First-principles data

Formula, System, Functional, Remark, Result
the gas-phase dissociative ionization e⁻ + InCl3(thf) → InCl2(thf) + Cl⁺ + 2 e⁻, thf: tetrahydrofuran, ωB97M-V//ωB97X-D3(BJ), not checked against measurements, 0 K thermochemical threshold energy 17.00 eV
amorphous indium gallium zinc oxide (In:Ga:Zn = 5:1:6 in atomic ratio) with interstitial hydrogen, -, HSE06, a learned potential made the glass; not checked against measurements; only 8 of 28 sites gave a value; in r2SCAN it would probably ionise first at some sites; a larger cell would probably lower r2SCAN's barrier at most sites, "σ(E_m,min) over sites, metal-bound H → OH, q = -1 0.22 eV"